Compound  System  Method  Remark  Result
solid Os2(C5HF6N2)2(CO)6 (C5HF6N2 has SMILES FC(F)(F)c1cc(C(F)(F)F)[n-]n1)  crystal of discrete molecules packed in P-421m, 2 f.u. in the primitive cell  PBE0-D4//rev-vdW-DF2  the same calculation in rev-vdW-DF2 missed its lab check on differences between like compounds; melting and decomposition are ignored; this method overstates metal-organics' vapor pressures, on average over tenfold  decadic logarithm of the saturation pressure p_sat in Pa at 25 °C -1.6; decadic logarithm of the saturation pressure p_sat in Pa at 50 °C -0.1; decadic logarithm of the saturation pressure p_sat in Pa at 100 °C 2.4; decadic logarithm of the saturation pressure p_sat in Pa at 150 °C 4.2; sublimation temperature at 1 Torr vapor pressure 367 K
gaseous SbClBr  name: bromochloroantimony  r2SCAN-D4//ωB97X-D3(BJ)  not checked against measurements  vertical IE 8.24 eV; adiabatic ionization energy 8.21 eV; electron affinity at the fixed neutral geometry 1.55 eV